DFT results

PET-OMat-S (machine-learned potential) predicts that silver lead sulfide (Ag2PbS3) (Cmc21) has a lowest optical phonon at the zone centre (negative if imaginary) of 22.39 cm⁻¹.

rVV10 predicts that C26H26S2 (P-1) has a lowest optical phonon at the zone centre (negative if imaginary) of 51.92 cm⁻¹.

PBEsol predicts that manganese chromium germanide (Mn3Cr3Ge2) (R32) has a lowest optical phonon at the zone centre (negative if imaginary) of 151.1 cm⁻¹.

PET-OMat-S (machine-learned potential) gives magnesium cadmium zinc telluride (MgCd2Zn3Te6) (Pmm2) a lowest optical phonon at the zone centre (negative if imaginary) of 28.74 cm⁻¹.

PET-OMat-S (machine-learned potential) predicts that Hg3 Mg1 Se3 Te1 (Amm2) has a lowest optical phonon at the zone centre (negative if imaginary) of 14.74 cm⁻¹.

PET-OMat-S (machine-learned potential) predicts that NbIr2Co intermetallic (Cmcm) has a lowest optical phonon at the zone centre (negative if imaginary) of 80.72 cm⁻¹.

r²SCAN+rVV10 predicts that iron tin telluride (Fe3SnTe2) (P63/mmc) has a lowest optical phonon at the zone centre (negative if imaginary) of 17.89 cm⁻¹.

PET-OMAD-S (machine-learned potential) predicts that Nb6MoRu (I4/mmm) has a lowest optical phonon at the zone centre (negative if imaginary) of 123.1 cm⁻¹.